Calculated properties

Task: estimate the r²SCAN+rVV10 result for K2NdP2S7(10-3) (P2_1/c, #14) (KS (out of K4S8) termination above half a plane of S, PS, Nd, P, half a plane of S, K3S7 (out of K4S8) and 2 S) (remark: 4f levels left out).
Answer: half the trace of the surface stress tensor (tensile positive) 0.3 N/m

Q: What does DFT (r2SCAN) give for the (100) surface of UCu4Ag (F-43m) (ending in half a plane of Ag over 2 Cu)?
A: The half the trace of the surface stress tensor (tensile positive) is 0.9 N/m.

Task: estimate the DFT (r2SCAN) result for La5Pb3Ru(10-10) (P6_3/mcm, #193) (Pb termination above La).
Answer: half the trace of the surface stress tensor (tensile positive) 0.3 N/m

Q: What does DFT (r2SCAN) give for Ca6InO8(111) (Fm-3m, #225) (half a plane of Ca termination above O)?
A: The half the trace of the surface stress tensor (tensile positive) is -1.2 N/m.

Task: estimate the DFT (r2SCAN) result for the (0001) surface of NiAs-type MoN (P63/mmc) (ending in half a plane of N over Mo).
Answer: half the trace of the surface stress tensor (tensile positive) 0.7 N/m

Q: What does DFT (r2SCAN) give for Al4CuGaSe8(103) (P-42m, #111) (half a plane of CuGa termination above 2 Se)?
A: The half the trace of the surface stress tensor (tensile positive) is 0.1 N/m.

Q: What does DFT (r2SCAN) give for NSc6Zr2(100) (C2/c, #15) (Sc3Zr termination above N)?
A: The half the trace of the surface stress tensor (tensile positive) is 0.3 N/m.

Q: What does DFT (r2SCAN) give for SeV2(100) (C2/m, #12) (Se termination above V)?
A: The half the trace of the surface stress tensor (tensile positive) is -0.4 N/m.

Q: What does r²SCAN+rVV10 give for the (100) surface plane of CuC2N3 (copper(I) dicyanamide) (Cmcm, #63) (CuC2N3 termination above CuC2N3)?
A: The half the trace of the surface stress tensor (tensile positive) is 0.0 N/m.

Task: estimate the DFT (r2SCAN) result for Ba8Mg2Sr(010) (C2/m, #12) (Ba8Mg2Sr termination above Ba8Mg2Sr).
Answer: half the trace of the surface stress tensor (tensile positive) 0.1 N/m

Task: estimate the r²SCAN+rVV10 result for Te3Zr2(10-10) (R-3, #148) (Te3Zr2 termination above Te3Zr2).
Answer: half the trace of the surface stress tensor (tensile positive) 0.0 N/m

Task: estimate the DFT (r2SCAN) result for FeMn2Si(110) (F-43m, #216) (FeMn2Si termination above FeMn2Si).
Answer: half the trace of the surface stress tensor (tensile positive) 0.0 N/m

Task: estimate the r²SCAN+rVV10 result for the (01-12) surface of Li(O2)4 (R-3m) (ending in 2 O over 2 O and Li).
Answer: half the trace of the surface stress tensor (tensile positive) 0.2 N/m

Task: estimate the DFT (r2SCAN) result for O6SrTi2Zn(010) (C2/c, #15) (Zn termination above 2 O and Sr).
Answer: half the trace of the surface stress tensor (tensile positive) -0.2 N/m

Q: What does DFT (r2SCAN) give for CrSn2(011) (Fddd, #70) (Sn termination above Cr)?
A: The half the trace of the surface stress tensor (tensile positive) is 0.9 N/m.

Q: What does DFT (r2SCAN) give for Pd5S2(20-1) (C2/c, #15) (S termination above Pd)?
A: The half the trace of the surface stress tensor (tensile positive) is 2.3 N/m.

Q: What does DFT (r2SCAN) give for the (0001) surface of TiMn2 (P63/mmc) (ending in half a plane of Mn over Ti)?
A: The half the trace of the surface stress tensor (tensile positive) is -1.1 N/m.

Task: estimate the DFT (r2SCAN) result for the (100) surface of ZrGe (Pnma) (ending in Zr over Ge).
Answer: half the trace of the surface stress tensor (tensile positive) -0.1 N/m

Task: estimate the DFT (r2SCAN) result for Ru5Si3(010) (Pbam, #55) (half a plane of RuSi termination above Ru).
Answer: half the trace of the surface stress tensor (tensile positive) 3.8 N/m

Q: What does DFT (r2SCAN) give for NiSc6Te2(10-10) (P-62m, #189) (Sc termination above Te)?
A: The half the trace of the surface stress tensor (tensile positive) is -0.4 N/m.

Task: estimate the DFT (r2SCAN) result for cubic Laves phase LaRh2(110) (half a plane of Rh termination above LaRh).
Answer: half the trace of the surface stress tensor (tensile positive) 1.4 N/m

Task: estimate the DFT (r2SCAN) result for O8Pb2TeU(010) (P2_1/c, #14) (O termination above Pb).
Answer: half the trace of the surface stress tensor (tensile positive) -0.3 N/m

Q: What does DFT (r2SCAN) give for Te4V5(001) (C2/m, #12) (Te termination above V)?
A: The half the trace of the surface stress tensor (tensile positive) is 0.2 N/m.

Task: estimate the DFT (r2SCAN) result for B2GdRh3(0001) (P6/mmm, #191) (half a plane of Rh termination above GdB2).
Answer: half the trace of the surface stress tensor (tensile positive) 1.2 N/m

Q: What does DFT (r2SCAN) give for the (101) surface of Pr5GeSi2 (I4/mcm) (ending in half a plane of Pr over Pr and Si)?
A: The half the trace of the surface stress tensor (tensile positive) is 0.7 N/m.

Q: What does r²SCAN+rVV10 give for Ag2Se4SiSr(010) (I222, #23) (2 Se termination above SrAg2Si)?
A: The half the trace of the surface stress tensor (tensile positive) is 1.1 N/m.

Task: estimate the DFT (r2SCAN) result for IrO6RuSr2(10-11) (R-3, #148) (half a plane of Ru termination above O).
Answer: half the trace of the surface stress tensor (tensile positive) -1.8 N/m

Task: estimate the r²SCAN+rVV10 result for the (101) surface of K2SnBr6 (P4/mnc) (ending in Br over KBr).
Answer: half the trace of the surface stress tensor (tensile positive) 0.0 N/m

Task: estimate the r²SCAN+rVV10 result for the (111) surface of KHgSbS3 (C2/c) (ending in S over Hg).
Answer: half the trace of the surface stress tensor (tensile positive) 0.3 N/m

Task: estimate the DFT (r2SCAN) result for the (101) surface plane of ScO (scandium monoxide) (Pmmn, #59) (2 O termination above O).
Answer: half the trace of the surface stress tensor (tensile positive) -0.6 N/m

Q: What does DFT (r2SCAN) give for InPtTb(10-10) (P-62m, #189) (Tb termination above Pt)?
A: The half the trace of the surface stress tensor (tensile positive) is 1.0 N/m.

Task: estimate the DFT (r2SCAN) result for the (10-10) surface of MgGa2 (P63/mmc) (ending in half a plane of Mg over Ga).
Answer: half the trace of the surface stress tensor (tensile positive) 2.3 N/m